Calculated properties

Compound, Case, Method, Remark, Result
a-SiO2 slab with 4.1 surface OH per nm², "reaction O-H* + AlMe2(OiPr) → O-AlMe(OiPr)* + CH4 (AlMe2(OiPr) = isopropoxodimethylaluminium), 1.45 nm² cell", ωB97M-V//r2SCAN+rVV10, not checked against measurements; one patch of a glass that a learned potential made; the gaseous product is hardly bound there; the slab has a lower form, ΔE_rxn (separated reactants → adsorbed products) -2.39 eV
the reaction CH* + O* → OH* + C* on Mo(321), -, r2SCAN+rVV10//rev-vdW-DF2, not checked against measurements, "energy change of the surface reaction, each species adsorbed on its own 0.60 eV"
the reaction CH2CO* → CH2C* + O* on Ru(10-11), -, rev-vdW-DF2, not checked against measurements, "energy change of the surface reaction, each species adsorbed on its own -0.86 eV"
cyclo[CCCCHCHCH]* to CCHCHCHCC* over Al-terminated Al3Ti(110), -, optB88-vdW//rev-vdW-DF2, not checked against measurements, "energy change of the surface reaction, each species adsorbed on its own 0.53 eV"
reaction Rh(CH2CHCH2)3* + O* → Rh(CH2CHCH2)2* + CH2CHCH2O* on Rh(111) precovered with 5.7 CO per nm², 1.57 nm² cell, optB88-vdW//rev-vdW-DF2, this method puts whole depositions too far uphill, "energy change of the surface reaction, each species adsorbed on its own -1.44 eV"
dissociation of adsorbed OSiO into SiO* and O* on Si-terminated NbSi2(10-12), -, r2SCAN+rVV10//rev-vdW-DF2, not checked against measurements; the surface itself rearranges, "energy change of the surface reaction, each species adsorbed on its own 0.02 eV"